rhombohedral ordered RuGe0.75Si0.25 (R3), Bi at the Si position, 1 out of 4 | PBEsol | substitutional energy: 3.1 eV
orthorhombic ordered Sc0.5Al0.25In0.25N (Pmm2), O at the N position (site 2 of 4), 1 out of 16 | LDA (remark: doubtful: the cells may differ in a second way, such as a distortion that only some of them made, so their differences needn't come from the stated change) | substitutional energy: -2.7 eV
orthorhombic V5B2Si (Fmmm), O at the B position, 1 out of 8 | PBEsol | substitutional energy: -0.7 eV
trigonal Ga3PAsSb (P3m1), Bi at the Sb position, 1 out of 4 | PET-MAD-S 1.6 (machine-learned potential) | substitutional energy: 0.7 eV
tetragonal Ba2TiRuO6 (P4/mmm), Nb at the Ti position, 1 out of 4 | PBE (remark: doubtful) | substitutional energy: 0.2 eV
ZrTaC2 (R-3m), B substituting for C, 1 in 14 | PET-OMAD-S (machine-learned potential) | substitutional energy: 0.6 eV
rhombohedral Cu2SeBr (R3m), S at the Br position, 1 out of 7 | PET-OMAD-S (machine-learned potential) | substitutional energy: 0.2 eV
monoclinic SnPt2Se6 (C2/m), Br at the Se position (next to 3 Pt), 1 out of 18 | PET-OMAD-S (machine-learned potential) (remark: doubtful: it includes the strain energy of another functional's geometry) | substitutional energy: 0.5 eV
beta-HgS (F-43m), Te at the S position, 1 out of 16 | LDA | substitutional energy: 0.4 eV
cubic Ag2O (Pn-3m), P substituting for O, 1 in 8 | PBEsol | substitutional energy: 1.5 eV
hexagonal ScAuGe (P6_3mc), Pt at the Au position, 1 out of 12 | PBE | substitutional energy: -1.2 eV
211 MAX phase Nb2AlC, Zn at the Al position, 1 out of 8 | MACE-MPA-0 (machine-learned potential) | substitutional energy: 0.8 eV
orthorhombic ordered InP0.5As0.5 (Pmn2_1), Se at the As position, 1 out of 8 | AM05 (remark: doubtful: it includes the strain energy of another functional's geometry) | substitutional energy: -0.2 eV
rhombohedral TiNbCo3Al3 (R-3m), Ni at the Co position, 1 out of 12 | PET-OMat-S (machine-learned potential) | substitutional energy: -0.3 eV
cubic ordered Ta0.75Nb0.25 (Fm-3m), Ti at the Ta position (next to 4 Nb and 4 Ta), 1 out of 24 | PET-OMat-S (machine-learned potential) | substitutional energy: 0.1 eV
Na3BiO4 (P2/c), Zr substituting for Bi, 1 in 4 | r2SCAN+rVV10 (remark: doubtful: it includes the strain energy of another functional's geometry) | substitutional energy: -6.1 eV